First-principles data

With PBEsol, we obtain for the band of the antisymmetric deformation of CH3 bonded to Si (4 modes per cell) at the reacting site after the step O-H* + SiMe3(OMe) → O-SiMe2(OMe)* + CH4 on Q³ α-cristobalite SiO2(101) surface (4.9 SiOH nm⁻²) (A_cell = 1.6 nm²) (remark: such values missed their lab check in r2SCAN+rVV10; the product may have lower forms) a harmonic wavenumber (intensity-weighted mean) of 1379 cm-1.
With r²SCAN ΔSCF, we obtain for a C–Al defect pair (C_B–Al_B) in h-BN (No. 194) (at the measured lattice, charge -1, atom: Al with 3 N at 1.81 to 1.87 Å and 1 B at 2.18 Å, part of the defect) (remark: such values missed their lab check, which had only other elements) a core-level Al 2p binding-energy shift (relative to Al on B's site at charge 0) of -2.08 eV, an initial-state part of the Al 2p shift (relative to Al on B's site at charge 0) of -1.68 eV and a final-state (screening) part of the Al 2p shift (relative to Al on B's site at charge 0) of -0.40 eV.
With r²SCAN on r²SCAN+rVV10 geometries, we obtain for a C atom (in CH3; bonded to 3 H, and to Pt of the surface; one of 2 alike) of reacted GaMe3 (split into CH3Ga (on Pt) and 2 × CH3 (on Pt)) on adsorbate-free Pt(111) (surface coverage 0.94 nm⁻²) (remark: other products may be lower) a Bader charge of C (ground state) of -0.10 e, a Bader charge of C (with the core hole, counting its charge) of -1.06 e, an adsorbate's gain of Bader electrons with the core hole (which overstates the charge transfer) of 0.78 and a range of the initial-state C 1s shifts over the like atoms (highest less lowest) of 0.06 eV.
With PBEsol on HSE06 geometries, we obtain for Ru on Ti's site in rutile TiO2 (P42/mnm) (charge +2, spin 1, about C2 symmetry, nucleus: Ti with 6 O at 1.89 to 2.13 Å, 3.66 Å from the atom with the most spin, mean of 2 alike) (remark: not checked against measurements; the sign means little, as η is near 1) a quadrupole coupling eQVzz/h of ⁴⁷Ti of 22.1 MHz.
Calculations on N interstitial migration in Si2Ti (No. 63) (at the highest-energy saddle point for 3D diffusion, N coordinated by 2 Si) with r2SCAN yield a shortest N-Si distance of 1.67 Å, a distance of N from the nearest ideal Si site of 1.30 Å and a length of N's hop of 0.92 Å.
With PBEsol on rescaled r²SCAN geometries, we obtain for a pair of substitutional Ti and P atoms on the Ru sublattice of Ru (No. 194) (96-atom host supercell) (remark: not checked against measurements; the interaction reaches far, so further shells and periodic images may matter; only an order of magnitude, with no vibrational entropy) a log10 of the equilibrium pairing constant (the pairs' concentration over the product of the lone atoms', all per host atom, in dilute solution at 100 °C) of 3.5 and a log10 of the equilibrium pairing constant (the pairs' concentration over the product of the lone atoms', all per host atom, in dilute solution at 400 °C) of 2.4.
With rev-vdW-DF2, we obtain for Rh(acac)(CO)2(ads) → Rh(acac)(CO)(ads) + CO(ads) on Rh(211) at a precoverage of 5.6 Al nm⁻² (1.78 nm² cell, acac: acetylacetonate) (remark: this method missed its lab check on clean surfaces' barriers; the clean surface's value is doubtful; it binds differently on the clean surface) an energy of the transition state less that on the clean surface, both relative to the gas of -1.31 eV.
With r²SCAN with a full core hole, we obtain for the O atom (of those within 4 Å) whose 1s level changes most at an O vacancy (charge +2) in amorphous phase of In-Ga-Zn-O with 3:1:2 cation stoichiometry (remark: such values missed their lab check; a learned potential made the glass; some sites aren't minima in HSE06; some sites include a lasting rearrangement of the glass) a centroid of the O K-edge absorption (over 528 to 548 eV, with 1 eV broadening, calibrated to ZnO's measured peak, mean over the 6 sites where it's bonded to 2 In, 1 Ga and 1 Zn) of 538.49 eV, a centroid of the O K-edge absorption (over 528 to 548 eV, with 1 eV broadening, calibrated to ZnO's measured peak, mean over the 5 sites where it's bonded to 2 In and 2 Zn) of 538.30 eV, a centroid of the O K-edge absorption (over 528 to 548 eV, with 1 eV broadening, calibrated to ZnO's measured peak, mean over the 3 sites where it's bonded to 3 In) of 538.16 eV, a centroid of the O K-edge absorption (over 528 to 548 eV, with 1 eV broadening, calibrated to ZnO's measured peak, mean over the 3 sites where it's bonded to 1 In, 1 Ga and 1 Zn) of 538.37 eV, a shift of the onset of the O K-edge absorption (relative to the same atom without the defect, mean over 29 sites) of -0.07 eV and a shift of the onset of the O K-edge absorption (relative to the same atom without the defect, lowest of 29 sites) of -1.44 eV.
With LC-ωPBE-D3(BJ)/SMD//B3LYP-D4, we obtain for aqueous Ga-N scission with OH⁻ as the etching species (Ga(OH)F(H2O)-NHGa(OH)2(H2O) cluster for GaN) (1 M etchant, +3 explicit H2O, hydrolytic cleavage) (remark: this method missed its lab check; the metal has fewer neighbors than in many solids, so may react far more easily than its film; the metal may hold too few waters; ωB97M-V's barriers on metals are below measured ones; forms with a further bridge, which can be much lower, were left out) a Gibbs energy barrier at 25 °C (largest rise from the reactants or any minimum reached first) of 58.2 kJ/mol and a log10 of the Eyring rate per bond in s⁻¹ (25 °C, 1 mol/L of etchant) of 2.6.
Calculations on the etch step (*N)2(*NH)Si(OH) + HF(g) → (*N)2(*NH)SiF + H2O(g) (HF replacing OH) on β-phase Si3N4 (0001) surface functionalized with OH at 6.0 groups/nm² and NH at 6.0 groups/nm² (1.50 nm² slab model) with r²SCAN+rVV10 (remark: the surface is metastable, as it has a lower form) yield a change in the cell's outward dipole (after the step, with any gaseous product gone, from the surface before the step) of 0.04 e Å.
Calculations on the etch step (*Si)SiF3 → *SiF + SiF2(g) (SiF2 leaving; once the site has reacted with 2 HF) on Si(110) with a monolayer of H (one on each outermost Si atom) (1.25 nm² slab model) with r²SCAN+rVV10 (remark: may include the relief of strain in an etched pit) yield a zero-point correction to the reaction energy (to the separated products) of -0.09 eV.
With HSE06 on r²SCAN geometries, we obtain for an O atom (bonded to 2 In and 2 Ga; 2.75 Å from the defect) at an O vacancy holding two H (charge 0; as two H on metals; the missing O was bonded to 3 Ga; nearest metals Ga at 1.9 Å, Ga at 2.3 Å, Ga at 2.7 Å, Ga at 3.0 Å and Ga at 3.3 Å) in amorphous In-Ga mixed oxide with a molar In-to-Ga ratio of 1:2 (remark: such values missed their lab check; a learned potential made the glass; includes a lasting rearrangement of the glass) a quadrupole coupling C_Q of ¹⁷O of -1.66 MHz.